First-principles data

perovskite SrTiO3 with 7 Ti replaced by Hf in a supercell of 8 formula units, one quasi-random cell, stress-free; r2SCAN+rVV10 (remark: not checked against measurements); energy relative to 0.125 perovskite SrTiO3 + 0.875 perovskite SrHfO3 37.3 meV per formula unit